PBE run on RuLaSi [P4/nmm, No. 129], Sb substituting for Si (Sb_Si), site fraction 1/8 finished: substitutional energy = 0.4 eV
LDA run on ordered SnS₁.₅Se₀.₅ [Ima2, No. 46], As substituting for Se (As_Se), site fraction 1/4 (remark: doubtful) finished: substitutional energy = 1.6 eV